{"formula": "magnesium aluminum telluride MgAl2Te4", "sg": "Fd-3m", "xc": "HSE06 hybrid DFT", "smallest HSE06 direct gap between the first and second conduction bands near the band edge (up to 5 eV) [eV]": 0.13}
{"formula": "In1 N1 S1 Zn1", "sg": "Pca21", "case": "carriers: electrons", "xc": "HSE06 hybrid DFT", "smallest HSE06 direct gap between the first and second conduction bands near the band edge (up to 5 eV) [eV]": 2.26}